DFT results

When TiNb2TaSi4 [Pmm2, orthorhombic] (uniaxial [100] strain of +1%) is calculated with PBEsol, the density of states within about 0.2 eV of the Fermi level is 0.465 states/eV per atom, the energy relative to the unstrained cell is 0.253 meV/atom and the uniaxial stress, positive in tension is 0.458 GPa. When CoAu [R-3m, rhombohedral] (with the lattice vectors of AgAu) is calculated with AM05, the density of states within about 0.2 eV of the Fermi level is 1.475 states/eV per atom, the mean Fermi velocity is 2.716 10⁵ m/s, the spin polarisation near the Fermi level is -79.47 % and the largest spin moment on one atom is 1.916 μB. When Cd2BiAsSe6 [P31m, trigonal] is calculated with PBE, the density of states within about 0.2 eV of the Fermi level is 0.683 states/eV per atom. When PrAu2Al2 [P4/nmm, tetragonal] is calculated with PBEsol (remark: doubtful), the density of states within about 0.2 eV of the Fermi level is 2.079 states/eV per atom and the spin polarisation near the Fermi level is 73.90 %. When WVSi2 [Pmm2, orthorhombic] is calculated with r2SCAN+rVV10, the density of states within about 0.2 eV of the Fermi level is 0.518 states/eV per atom. We ran PBE on SrTi2Si2 [P-3m1] and found that its density of states within about 0.2 eV of the Fermi level is 0.734 states/eV per atom, its spin polarisation near the Fermi level is 56.21 % and its largest spin moment on one atom is 0.594 μB. When cubic Sr2FeMoO6 is calculated with PBEsol, the density of states within about 0.2 eV of the Fermi level is 0.162 states/eV per atom, the spin polarisation near the Fermi level is -98.11 % and the largest spin moment on one atom is 3.525 μB. We ran PBE on TiMo2 [Fmmm] (+2% uniaxial strain along [010]) and found that its density of states within about 0.2 eV of the Fermi level is 1.069 states/eV per atom, its mean Fermi velocity is 4.462 10⁵ m/s, its energy relative to the unstrained cell is 3.830 meV/atom and its uniaxial stress, positive in tension is 4.189 GPa. We ran r2SCAN on PtSeS [P-3m1, trigonal] (remark: doubtful) and found that its density of states within about 0.2 eV of the Fermi level is 0.117 states/eV per atom. We ran PBE on InBi [Fm-3m] and found that its density of states within about 0.2 eV of the Fermi level is 0.632 states/eV per atom and its mean Fermi velocity is 11.18 10⁵ m/s. When PbB2CGe [Ima2] (at 9 GPa) is calculated with PW91, the density of states within about 0.2 eV of the Fermi level is 0.156 states/eV per atom. When Hf2S3Te [P3m1, trigonal] is calculated with r2SCAN+rVV10, the density of states within about 0.2 eV of the Fermi level is 0.334 states/eV per atom. We ran PBE on Nb2AlC MAX phase and found that its density of states within about 0.2 eV of the Fermi level is 0.400 states/eV per atom. We ran r2SCAN+rVV10 on Ag7In3 [P3m1] (-0.75% biaxial strain in the (0001) plane) and found that its density of states within about 0.2 eV of the Fermi level is 0.311 states/eV per atom. When PbGe7 [Pmm2, orthorhombic] is calculated with GFN1-xTB (tight binding), the density of states within about 0.2 eV of the Fermi level is 0.051 states/eV per atom, the shear modulus (Hill average) is 26.53 GPa, the Young's modulus (Hill average) is 69.86 GPa, the Poisson's ratio (Hill average) is 0.317, the longitudinal speed of sound in a polycrystal is 4.171 km/s and the transverse speed of sound in a polycrystal is 2.160 km/s. When Au2PdInSn4 [P2/m, monoclinic] (+1.5% (001) biaxial strain) is calculated with WC, the density of states within about 0.2 eV of the Fermi level is 0.430 states/eV per atom. We ran GFN1-xTB (tight binding) on PbSi3C2Ge2 [P3m1, trigonal] and found that its density of states within about 0.2 eV of the Fermi level is 0.208 states/eV per atom. When PtCu5 [C2/m, monoclinic] (uniaxial [001] strain of +0.5%) is calculated with r2SCAN, the density of states within about 0.2 eV of the Fermi level is 0.299 states/eV per atom, the energy relative to the unstrained cell is 0.102 meV/atom and the uniaxial stress, positive in tension is 0.627 GPa. When MoSiC2 [P6_3mc, hexagonal] is calculated with optB88-vdW, the density of states within about 0.2 eV of the Fermi level is 0.351 states/eV per atom. When CoPdSi2 [P2_1, monoclinic] is calculated with WC, the density of states within about 0.2 eV of the Fermi level is 0.439 states/eV per atom. We ran PBEsol on Mn2CoNi [Fm-3m, cubic] (external pressure of 6 GPa) (remark: doubtful) and found that its density of states within about 0.2 eV of the Fermi level is 0.753 states/eV per atom and its spin polarisation near the Fermi level is 33.98 %. When ZrNbSi2 [Pmmm, orthorhombic] (external pressure of 10 GPa) is calculated with r2SCAN, the density of states within about 0.2 eV of the Fermi level is 0.493 states/eV per atom. We ran PBE on Ge3C [C2/m, monoclinic] and found that its density of states within about 0.2 eV of the Fermi level is 0.073 states/eV per atom. When SrAsFeCrO6 [R3, rhombohedral] is calculated with PBE, the density of states within about 0.2 eV of the Fermi level is 0.329 states/eV per atom, the spin polarisation near the Fermi level is -99.99 % and the largest spin moment on one atom is 3.666 μB. We ran PBE on a free-standing 2D crystal of TaWS4 (uniaxial ε = +1.5% along the shortest lattice translation) and found that its density of states within about 0.2 eV of the Fermi level is 0.393 states/eV per atom, its energy relative to the unstrained cell is 2.569 meV/atom and its uniaxial stress, positive in tension is 1.738 N/m. We ran PBEsol on In [Im-3m] and found that its density of states within about 0.2 eV of the Fermi level is 0.451 states/eV per atom and its mean Fermi velocity is 15.32 10⁵ m/s. When a sheet of SnCuO2 (+1.6% uniaxial strain along a shortest lattice vector, other dimensions held) is calculated with PBE (remark: doubtful), the density of states within about 0.2 eV of the Fermi level is 0.239 states/eV per atom. We ran LDA on PtBi2 [I4/mmm, tetragonal] (-1% (001) biaxial strain) and found that its density of states within about 0.2 eV of the Fermi level is 0.428 states/eV per atom. We ran r2SCAN on CoCu [P-6m2, hexagonal] (with the lattice vectors of CoPd) and found that its density of states within about 0.2 eV of the Fermi level is 0.599 states/eV per atom, its mean Fermi velocity is 4.664 10⁵ m/s, its spin polarisation near the Fermi level is -48.12 % and its largest spin moment on one atom is 1.992 μB. When PdPtGe [Amm2, orthorhombic] is calculated with PBE, the density of states within about 0.2 eV of the Fermi level is 0.240 states/eV per atom. We ran LDA on Ge2Ga2Se5 [P-3m1, trigonal] and found that its density of states within about 0.2 eV of the Fermi level is 0.194 states/eV per atom. We ran LDA on NbSSe [P6_3mc, hexagonal] and found that its density of states within about 0.2 eV of the Fermi level is 0.896 states/eV per atom.